DFT results

crystal; symmetry; case; theory; remark; result
Ag2Ga2SeS3; C2; -; PET-MAD-S 1.6 (machine-learned potential); -; volume 22.3 Å³/atom
TiIrO4; Cmmm, #65; neutral vacant iridium site, supercell of 24 atoms; PBE; -; density of states within about 0.4 eV of the Fermi level 0.512 states/eV per atom
InAs; -; neutral vacant arsenic site, supercell of 32 atoms; HSE03; doubtful; net spin moment of the cell 1 μB
Zr2GeSiO8; I-4; Hf substituting for Zr (site 2 of 2), 1 in 4; r²SCAN; -; "calculated widest gap near the Fermi level 4.595 eV; calculated gap between filled and empty levels 4.595 eV"
Al2AsSb (11-20) surface; R3m, #160; t_film = 6.3 Å; SCAN; doubtful: it includes the strain energy of another functional's geometry; surface energy 0.75 J/m2
SrHfZn2Cd2Sb4; P2/m, #10; -; PBEsol; doubtful: the cell and its end members may not have kept one structure; energy of mixing from SrHfZn4Sb4 and SrHfCd4Sb4 in the P2/m structure 4.517 meV/atom
B2 NiAl; Pm-3m; neutral Ni vacancy, 32-atom cell; r²SCAN; -; density of states within about 0.4 eV of the Fermi level 0.411 states/eV per atom
HfWCN; P31m; -; PBE; -; calculated band gap 0.00 eV
Cr4GaAlC2; P-6m2, #187; -; PBEsol; -; "lattice constant a 2.821 Å; lattice constant c 12.49 Å"
rutile-type MgF2 (001) surface; -; t_film = 9.3 Å; PBE; -; ionization energy 7.98 eV
Ti6GaAl5 (001) surface; C2/m, #12; t_film = 11.8 Å; PET-MAD-S 1.6 (machine-learned potential); -; surface energy 1.91 J/m2
Al2Cu; C2/m, #12; neutral carbon interstitial, supercell of 36 atoms; revPBE+D3(BJ); -; density of states within about 0.4 eV of the Fermi level 0.337 states/eV per atom
TiNiGe2; Pmn2_1, #31; -; LDA; -; density of states within about 0.2 eV of the Fermi level 0.422 states/eV per atom
Si3GeN4O2; P1, #1; -; PBEsol; -; volume 12.4 Å³/atom
zinc-blende ScN; -; -; PBEsol; -; highest zone-centre vibration of the computed cell 610.8 cm⁻¹
BaSrH3NSe6; P-62c, #190; -; r²SCAN; doubtful: the gap is so narrow that the bands may be inverted; mean electron mass 0.46 m_e
Fe3Ni4; C2/m; -; PBE; -; "lattice constant a 10.79 Å; lattice constant b 2.527 Å; lattice constant c 6.186 Å; density 8.446 g/cm³; mean distance to the nearest neighbour 2.485 Å; β of the conventional cell 110.3 °"
Heusler LuAu2In; -; lead dopant on an indium site, 1 in every 8 substituted; PET-OMat-S (machine-learned potential); -; substitution energy 0.67 eV
Li4RhH4 (001) surface; I4/m, #87; t_film = 4.1 Å; PBE+rVV10L; doubtful: it includes the strain energy of another functional's geometry; surface energy 0.72 J/m2
AuInSn (11-20) surface; P3m1, #156; t_film = 9.4 Å; PBE; -; density of states within about 0.2 eV of the Fermi level 0.418 states/eV per atom
YScN2 (110) surface; P4/mmm, #123; t_film = 21.3 Å; HSE06; -; electron affinity 2.76 eV
LiSnCl3; R3c, #161; neutral lithium self-interstitial, supercell of 30 atoms; PBE; doubtful; "net spin moment of the cell 0.997 μB; largest spin moment on one atom 0.270 μB"
2H-AuAlO2 (10-10) surface; P6_3/mmc, #194; t_film = 12.7 Å; HSE06@PBE; -; electron affinity 4.21 eV
CuAu-type InGaP2; -; -; GFN1-xTB (tight binding); -; volume 24.1 Å³/atom